crystal  space group  theory  remark  formation energy per atom [eV atom⁻¹]
cubic double perovskite Cs₂KInCl₆  -  r2SCAN meta-GGA  -  -2.00
monoclinic Hg₅S₂Se₃  Cm, monoclinic  BLYP+D3  doubtful: it includes the strain energy of another functional's geometry  -0.38